First-principles data

compound & space group & method & magnetic moment [μB per atom] & lab value \\
\hline
Fe$_{5}$CuAl$_{6}$ & #65 & r²SCAN & 0.3 & - \\
SrCu$_{2}$GaF$_{8}$ & #2 & r²SCAN & 0.1 & - \\
Ni$_{14}$IrGa & #38 & r²SCAN & 0.6 & - \\
CoS$_{2}$ (cobalt disulphide) & #62 & r²SCAN & 0.0 & CoS2 (pyrite, Pa-3): saturation moment per atom 0.293 μB \\
Ti$_{4}$TaCo & #65 & r²SCAN & 0.2 & - \\
LiNiAcF$_{6}$ & #149 & r2SCAN+U & 0.2 & - \\
CrPtGa & #8 & r²SCAN & 0.1 & - \\
Cs$_{2}$ZnPdF$_{6}$ & #225 & r²SCAN & 0.0 & - \\
GdCoC$_{2}$ & #38 & r²SCAN & 1.7 & - \\
ZnCoON & P4/nmm & r²SCAN & 0.0 & - \\
MnSb$_{2}$Te$_{4}$ (manganese antimony telluride) & #12 & r2SCAN+rVV10 & 0.0 & - \\
Mn$_{2}$FeC & #14 & r²SCAN & 0.5 & - \\
Ta5Nb2Mn & Pbam & r²SCAN & 0.0 & - \\
Na$_{2}$PbPuTe$_{4}$ & #10 & r2SCAN+rVV10 & 0.0 & - \\
HfVIrAl & #216 & r²SCAN & 0.8 & - \\
Pb2V5O12 & P2/c & r2SCAN+U & 0.0 & - \\